First-principles data

When the removal of one surface atom as H2O(g) on SrO-terminated, hydroxylated and reconstructed tetragonal SrTiO$_{3}$(001) surface with two-Sr-bridging OH and lattice OH, after uptake of 0.8 HF per nm² (1.21 nm² surface cell) is calculated with rev-vdW-DF2//r2SCAN+rVV10 (remark: not checked against measurements; a rebuilt layer, which a real surface needn't reach; an upper bound), the removal energy at the easiest site found, with any ligands taken from the surface is 0.86 eV.